{"formula": "4H-SiC", "case": "F incorporated on the C sublattice, 4H structure, off-center F_C(h) with charge +1 at 1 × 10²⁰ cm⁻³, phonon scattering by carriers excluded, direction-averaged", "xc": "HSE06 (partly with r2SCAN force constants) + T-matrix and Boltzmann transport", "remark": "the same calculation in r2SCAN missed its lab check on dopants that give free carriers; from a small supercell, whose images affect the defect strongly", "phonon thermal conductivity at 300 K with the defect's mass mismatch but unchanged force constants [W/mK]": 456}